DFT results

HfNiC (P-62m, hexagonal) by r²SCAN → field gradient Vzz (Hf) 4.71 ×10²¹ V/m², field gradient's asymmetry (Hf) 0.02, quadrupole coupling size (Hf) 384 MHz, highest NQR line (Hf) 82.3 MHz, field gradient Vzz (Ni) 2.27 ×10²¹ V/m², field gradient's asymmetry (Ni) 1
Ba<sub>3</sub>Sb<sub>2</sub>O<sub>6</sub> (C2/m, monoclinic) by r²SCAN → field gradient Vzz (Sb) -34.2 ×10²¹ V/m², field gradient's asymmetry (Sb) 0.03, quadrupole coupling size (Sb) 449 MHz, highest NQR line (Sb) 135 MHz
ScNi<sub>5</sub>In<sub>7</sub> (Imm2, orthorhombic) by r²SCAN → field gradient Vzz (Sc) 1.16 ×10²¹ V/m², field gradient's asymmetry (Sc) 0.15, quadrupole coupling size (Sc) 6.17 MHz, highest NQR line (Sc) 1.32 MHz
Ca<sub>2</sub>Ni<sub>3</sub>CuSi<sub>4</sub> (P-4m2, tetragonal) by r²SCAN → field gradient Vzz (Ca) 1.22 ×10²¹ V/m², field gradient's asymmetry (Ca) 0.23, quadrupole coupling size (Ca) 1.20 MHz, highest NQR line (Ca) 0.256 MHz, field gradient Vzz (Cu) 1.34 ×10²¹ V/m², field gradient's asymmetry (Cu) 0.00